[DFT-PBEsol] Pt2Ni6GeSi7 (Pm): mean density of states in a window of roughly ±0.4 eV centred on EF = 0.307 states/eV per atom
[DFT-PBE] Mn2AgAl (P4/mmm), spins ferromagnetic: mean density of states in a window of roughly ±0.4 eV centred on EF = 0.788 states/eV per atom, spin polarisation in the vicinity of the Fermi level = -34.91 %, largest local spin magnetic moment μ_spin = 2.697 μ_B
[DFT (LDA)] Sb4SeS (P-3m1), on the lattice of Bi4SeS (remark: doubtful): mean density of states in a window of roughly ±0.4 eV centred on EF = 0.469 states/eV per atom
[DFT-PBEsol] Fe4O3F5 (Amm2), -1.5% uniaxial strain along [010] (remark: doubtful): mean density of states in a window of roughly ±0.4 eV centred on EF = 0.392 states/eV per atom, spin polarisation in the vicinity of the Fermi level = -6.62 %